{"formula": "subsurface interstitial S under the Al/Ni-terminated NiAl(110) surface", "case": "1.4 S atoms/nm², most stable site 2.15 to 4.3 Å deep", "xc": "RPBE on rescaled rev-vdW-DF2 geometries", "remark": "the same calculation in rev-vdW-DF2 missed its lab check on pure metals; a whole plane shifted sideways, so it may depend on the slab's size; metastable, as a structure with a displaced host atom lies lower", "E_abs (S reference: H2S(g) − H2(g), exothermic if < 0) [eV]": 3.46, "E_rel with respect to S_ads [eV]": 4.71}
{"formula": "subsurface hydrogen occupying an interstitial position in Ir(100)", "case": "1.7 H atoms/nm², most stable site up to 2.15 Å deep", "xc": "BEEF-vdW on rescaled rev-vdW-DF2 geometries", "remark": "the same calculation in rev-vdW-DF2 missed its lab check on pure metals; the real surface reconstructs, unlike this one", "H solution energy relative to half a gas-phase H2 molecule (negative if exothermic) [eV]": 1.22}
{"formula": "interstitial Cl atom beneath the tetragonal MoSi2(112) surface with Si termination", "case": "1.2 Cl atoms/nm², most stable site 2.15 to 4.3 Å deep", "xc": "rev-vdW-DF2", "remark": "this method missed its lab check on pure metals; metastable, as a structure with a displaced host atom lies over 1 eV lower", "ΔE_abs(Cl) vs. HCl(g) − ½ H2(g) (< 0 exothermic) [eV]": 7.38, "E_rel with respect to Cl_ads [eV]": 8.90}
{"formula": "subsurface hydrogen occupying an interstitial position in Mo(110)", "case": "1.8 H atoms/nm², most stable site up to 2.15 Å deep", "xc": "rev-vdW-DF2", "remark": "this method missed its lab check on pure metals", "H solution energy relative to half a gas-phase H2 molecule (negative if exothermic) [eV]": 0.73, "E_rel with respect to H_ads [eV]": 1.44}